{"formula": "(100)-oriented Cu2O carrying 5.6 OH/nm² in bridge sites (simulating copper's native oxide) relative to an amorphous HfO2 substrate carrying 6.7 OH/nm²", "case": "initial uptake of tetrakis(tert-butoxo)hafnium with no inhibitor, precursor partial pressure 10 Pa", "xc": "transition-state theory on HSE06-D3(BJ)//r2SCAN+rVV10 (no better than guessing on published processes)", "remark": "r2SCAN+rVV10 missed its lab check on sticking probabilities; first steps on ideal surfaces, not a film's selectivity; one patch of a glass that a learned potential made; this approach missed its lab check on selectivity", "decimal log of the ratio of uptake rates on oxidized Cu and on HfO2 at 150 °C": 0.0, "decimal log of the ratio of uptake rates on oxidized Cu and on HfO2 at 250 °C": 0.0, "decimal log of the ratio of uptake rates on oxidized Cu and on HfO2 at 350 °C": -0.7}